With r2SCAN+rVV10, we obtain for the (100) surface of brookite (Pbca) TiO2 (long axis a, with water at a chemical potential of -1.0 eV from a free molecule's energy at 0 K, lowest termination found) (remark: not checked against measurements) a water coverage of 3.6 H2O per nm².
Calculations on gaseous SiMe2Br2⁺ (doublet, cation of: dibromodimethylsilane) with ωB97X-D3(BJ) yield a distance between the central Si atom and a coordinating C atom of 1.828 Å, a distance between the central Si atom and a coordinating Br atom of 2.271 Å, a θ(Br–Si–Br) of 78 degrees, an angle subtended at Si by Br and C of 112 degrees and a θ(C–Si–C) of 122 degrees.
Calculations on Janus 2H WSSe monolayer (no substrate) with substitutional Ta_W with r2SCAN+rVV10 (remark: depends on the cell's size; such values missed their lab check) yield a charge-state transition level (+1/0) referenced to the VBM of -0.27 eV, a donor ionization energy (+1/0) of 2.12 eV and a defect level ε(+1/0) with respect to the vacuum level of -5.94 eV.
Calculations on CHCHCHCHC(a) → CHCHCHC(a) + CH(a), IrAl(110), Al/Ir termination with rev-vdW-DF2 (remark: not checked against measurements) yield a ΔE of reaction with adsorbates at infinite separation of 0.30 eV.
With PBEsol, we obtain for a (110) superlattice of rock-salt MgO and BeO (2 and 1 cation planes in turn, stress-free, space group P21/m) (remark: not checked against measurements) a frequency of the lowest optical mode at Γ in the 24-atom cell without LO-TO splitting of 142 cm-1 and a maximum optical phonon frequency at Γ (24-atom cell, LO–TO splitting neglected) of 1045 cm-1.
Calculations on the reaction Hf(NMe2)4 → HfC8H24N4(H)* (in which the surface's O-H bond parts, with what it took from the surface in brackets; Hf(NMe2)4 = tetrakis(dimethylamido)hafnium) at a full inhibitor layer of butylphosphonic acid (bound by BuPO3H2 + OH* → PC4H10O3* + H2O; 3.3 per nm²) on amorphous HfO2 with 6.7 OH per nm² (1.19 nm² cell) with HSE06-D3(BJ)//r2SCAN+rVV10 (remark: not checked against measurements; a product has no bond to the surface, and might desorb; one patch of a glass that a learned potential made) yield an adsorbed-product state energy with respect to the isolated reactants of 0.26 eV.
Calculations on monoclinic (P21/c) Hf0.5Zr0.5O2 with Y on 6.25% of the cation sites and compensating vacancies on 1.56% of the O sites (clamped to the polar phase's (001) plane at -3% biaxial strain, in its own lowest orientation, one quasi-random Hf15Zr15Y2O63 cell) with r2SCAN+rVV10 (remark: not checked against measurements) yield a smallest of the three pseudocubic lattice parameters of 4.903 Å, a bpc (apc ≤ bpc ≤ cpc) of 5.104 Å and a largest pseudocubic lattice parameter of 5.430 Å.
Calculations on the scission by HF(aq) with H3PO4(aq) of the Si–N bond in the Si(NHSiH3)2(OH)-NHSiH3 cluster model of SiN_x (3 additional explicit water molecules, 1 M preassociated etchant, associative pathway) with r2SCAN-D4/SMD//B3LYP-D4 (remark: this method missed its lab check) yield a free energy of the product complex with respect to the isolated reactants at 25 °C of -44.1 kJ/mol.
Calculations on the gas-phase ion-pair formation e⁻ + CuCp(C2Me2) → CuCp⁻ + MeC≡CMe⁺ + e⁻ (C2Me2: 2-butyne) with ωB97M-V//ωB97X-D3(BJ) (remark: not checked against measurements; a structure keeps a stray imaginary mode) yield a thermochemical threshold at 0 K of 10.07 eV.
With ωB97X-D3(BJ), we obtain for gaseous Ni(OAc)2⁻ (doublet, anion of: bis(acetato)nickel) a Hirshfeld charge of the nickel atom of 0.06 e, a Hirshfeld charge on each acetato ligand of -0.53 e, a Hirshfeld spin population ρ_spin(Ni) of 0.93 and a Hirshfeld spin population on each acetato ligand of 0.04.
Calculations on ZrTiAs [I4/mmm] with r2SCAN yield a unit cell dimension a of 3.779 Å and a lattice parameter c of 14.871 Å. Measurements on it find a = 3.793, c = 14.802 Å (La2Sb type).
Calculations on the reaction GeCl2(g) + H* → GeHCl2* (insertion in a surface bond) at a surface Ge atom next to Ge on 2×1-reconstructed silicon (001) surface passivated with hydrogen (2.36 nm² supercell) with transition-state theory on r2SCAN+rVV10 (remark: not checked against measurements) yield a log_10 r for barrier crossing from the gas phase (r in s⁻¹ per unoccupied site, p = 1 Torr, T = 400 °C) of -2.8, a log_10 r for barrier crossing from the gas phase (r in s⁻¹ per unoccupied site, p = 1 Torr, T = 600 °C) of -1.8, a log_10 r for barrier crossing from the gas phase (r in s⁻¹ per unoccupied site, p = 1 Torr, T = 800 °C) of -1.1, a log_10 r for barrier crossing from the gas phase (r in s⁻¹ per unoccupied site, p = 1 Torr, T = 1000 °C) of -0.6, a log10(kf/s⁻¹) at 400 °C starting from the adsorbed pre-reaction complex of 4.1 and a log10(kf/s⁻¹) at 600 °C starting from the adsorbed pre-reaction complex of 6.1.
With r2SCAN+rVV10, we obtain for Si2Cl6 adsorbed on Mo(110), with half a layer of O in threefold hollows (2×1) (coverage 0.89 per nm², intact) (remark: not checked against measurements; at best metastable, as a reacted form is lower in r2SCAN+rVV10) an adsorption energy E_ads (negative = exothermic) of -0.80 eV.
Calculations on the band of the scissor of NH2 bonded to Si (6 modes per cell) at the reacting site after the step N-H* + MoCl5 → N-MoCl4* + HCl on (0001) face of beta-Si3N4 carrying 6.0 NH2 sites and 6.0 NH sites per nm² (cell area 1.5 nm²) with r2SCAN+rVV10 (remark: such values missed their lab check in r2SCAN+rVV10; the product may have lower forms) yield an intensity-weighted ⟨ν̃_harm⟩ of 1553 cm-1 and a harmonic frequency of the deuterated isotopologue (D replacing H) of 1164 cm-1.
Calculations on gaseous AsMe with ωB97M-V//PBE0-D3(BJ) yield a ground-state 2S+1 of 3.
With r2SCAN, we obtain for an excess hydrogen atom in a-Ta36Si14N50 (in one cell, at the highest saddle of the easiest endless path, with nearby atoms N 1.24, N 1.44, Ta 2.02 Å away, without zero-point energy) (remark: not checked against measurements; for H in metallic glasses such barriers are mostly above the measured ones; a learned potential made the glass) a per-atom permeation barrier relative to gaseous H2 of 1.03 eV and an Ea for diffusion of 1.62 eV.